First-principles data

a HfSe3(001)/MgF2(110) junction was studied in r2SCAN+rVV10, where its work of separation equals 0.232 J/m², its shortest distance across equals 2.90 Å and its interface dipole equals -0.00715 eV.
a HfIr3(100)/NiGe(001) junction was studied in r2SCAN+rVV10, where its work of separation equals 4.03 J/m², its shortest distance across equals 2.37 Å and its contact potential equals 0.573 eV.
a LiF(100)/tetragonal ZrO2(001) junction was studied in r2SCAN+rVV10, where its work of separation equals 0.481 J/m², its shortest distance across equals 2.00 Å and its interface dipole equals -1.30 eV.
Pnma PtGe(001) on Cmcm ScGe2(010) was studied in r2SCAN+rVV10, where its work of separation equals 2.25 J/m², its shortest distance across equals 2.40 Å and its contact potential equals -0.349 eV.
Within r2SCAN+rVV10, an AlAs(110)/LuN(100) junction is found to have a work of separation of 0.799 J/m², a shortest distance across of 1.95 Å and an interface dipole of 2.13 eV.
Within r2SCAN+rVV10, an AlF3(01-12)/Li2ZrF6(10-10) junction is found to have a work of separation of 0.948 J/m², a shortest distance across of 1.82 Å and an interface dipole of 2.03 eV.
a ZrSe3(001)/NaCl(100) junction was studied in r2SCAN+rVV10, where its work of separation equals 0.211 J/m², its shortest distance across equals 3.61 Å and its interface dipole equals -0.00453 eV.
Within r2SCAN+rVV10, a RbIO3(11-20)/CuGaSe2(110) junction is found to have a work of separation of 0.490 J/m², a shortest distance across of 1.96 Å and an interface dipole of -1.24 eV.
a SrSn2As2(0001)/Pt(111) junction was studied in r2SCAN+rVV10, where its work of separation equals 2.24 J/m², its shortest distance across equals 2.52 Å and its contact potential equals -2.08 eV.
Within r2SCAN+rVV10, a BaSiO3(001)/AlInAs2(100) [zincblende (110)] junction is found to have a work of separation of 0.670 J/m², a shortest distance across of 1.79 Å and an interface dipole of -2.12 eV.
Within r2SCAN+rVV10, a LaGa2(10-11)/TiSi2(010) [Fddd] junction is found to have a work of separation of 2.08 J/m², a shortest distance across of 2.39 Å and a contact potential of -0.663 eV.
Within r2SCAN+rVV10, a cubic BN(100)/CaMoO4(001) junction is found to have a work of separation of 2.64 J/m², a shortest distance across of 1.56 Å and an interface dipole of 3.27 eV.
a Pd3Te2(110)/trigonal La2O3(0001) junction was studied in r2SCAN+rVV10 (remark: this method failed a lab check: work of separation), where its work of separation equals 0.830 J/m².
a Mg2SiO4(010)/HgCdTe2(100) [zincblende (110)] junction was studied in r2SCAN+rVV10, where its work of separation equals 0.711 J/m², its shortest distance across equals 2.13 Å and its interface dipole equals -0.130 eV.
a RuO2(100)/LaSF(001) junction, coincidence cell 2 was studied in r2SCAN+rVV10 (remark: this method failed a lab check: work of separation), where its work of separation equals 0.934 J/m².
Within r2SCAN+rVV10, I4/mcm Ta2B(001) on Pm-3m YPd3(100) is found to have a work of separation of 5.03 J/m², a shortest distance across of 2.60 Å and a contact potential of 0.192 eV.